## PtSTe (F-43m)
r2SCAN0 results
calculated band gap: 1.9 eV

## ordered NiSi0.5Ge0.5 (Fm-3m), P = 12 GPa
DFT-LDA results
calculated band gap: 0.0 eV

## 4H-Ge (P63/mmc), uniaxial [0001] strain of +3%
DFT (PBEsol) results
calculated band gap: 0.0 eV

## LuLiO2 (I41/amd)
HSE06 hybrid DFT results
calculated band gap: 5.8 eV

## Ge2H6O2S (Cmcm)
DD-r2SCANH results
calculated band gap: 5.9 eV

## Pb4Sb6S13 (P1), P = 1 GPa
HISS+SOC results
calculated band gap: 1.6 eV

## B27-TiB, (010) biaxial strain, ε = -2.4%
PBEsol+DMFT results
calculated band gap: 0.0 eV
observed: unstrained TiB (Pnma): band gap = 0 eV (a metal, no gap)

## Mg2SiGeP2As2 (C2), C2-ordered, unlike-pair fraction 67%
M05-2X results
calculated band gap: 3.9 eV

## In3Sb2As (I4/mmm)
DFT-LDA results
calculated band gap: 0.0 eV

## Li2GeTe3 (Imm2)
HSE06 hybrid DFT results
calculated band gap: 0.6 eV

## MgS (R3m)
HSE06 hybrid DFT results
calculated band gap: 4.5 eV

## TiIr4Al3 (P4/mmm)
mBEEF results
calculated band gap: 0.0 eV

## K2Pd2CoS4 (Fmmm), spins alternating (100) planes
HSE06 hybrid DFT results
calculated band gap: 1.8 eV

## Pt2SnSSe5 (P3m1), (0001) biaxial strain, ε = +3%
HSE06+D3(BJ) results
calculated band gap: 0.0 eV

## ordered Sc0.6In0.4N (Immm), +3% (100) biaxial strain, out-of-plane dimension fixed
HSEsol results
calculated band gap: 1.9 eV

## ScInS2 (R3m), at 3 GPa
DFT (PBEsol) results
calculated band gap: 0.0 eV